DFT results

## ordered Mg₀.₅Cd₀.₅Se (I4̄2d, #122)
BLYP results
mean atomic volume: 29 Å³ per atom

## Bi₂VSbO₈ (I4̄, #82), superlattice, 1/1 stacking
TM results
mean atomic volume: 13 Å³ per atom